DFT results

The band of the bend of SiH bonded to three Si (6 modes per cell) at the reacting site after the step N-H* + HfCl4 → N-HfCl3* + HCl on NH2/H-terminated Si(100)-(2×1) (one of each per dimer, all NH2 on the same side of the dimer row) (supercell cross-section 1.2 nm²) was studied in DFT (PBEsol) (remark: the product may have lower forms), where its harmonic wavenumber (intensity-weighted mean) equals 580 cm-1.

The band of the bend of OH bonded to Mg and Si (mixed with the motion of the slab's own bonds; one mode per cell) at the reacting site after the step Mg-O-H* + Hf(NMe2)4 → Mg-O-Hf(NMe2)3* + HNMe2 (earlier: MgCp2 binds at O-H and loses Cp as CpH, then H2O replaces the grafted group's Cp with OH, releasing CpH) on hydroxylated α-cristobalite SiO2(101) (single silanols, 4.9 OH/nm²) (supercell cross-section 1.6 nm²) was studied in r2SCAN+rVV10 (remark: such values missed their lab check in r2SCAN+rVV10; the product may have lower forms), where its harmonic wavenumber equals 1033 cm-1.

Within RPBE at r2SCAN's lattice, a nitrogen–magnesium defect pair (N_O–Mg_Zr) in monoclinic zirconia [P2_1/c] (charge +2, at a 3-fold site of O, C1 symmetry, local vibrational mode: the highest of 2, mainly a stretch of O-N) (remark: its lab check passed, but had no case like this) is found to have a harmonic wavenumber of 1132 cm-1.

Within hybrid DFT (HSE06), F on S's site next to N on S's site in 2H-MoS2 [P63/mmc] (2H polytype, at the measured lattice, charge -1, Cs symmetry, local vibrational mode: the 3rd highest of 5) is found to have a harmonic wavenumber of 572 cm-1.